DFT results

Task: estimate the PET-OMat-S (machine-learned potential) result for MoVC (#156).
Answer: B0 235 GPa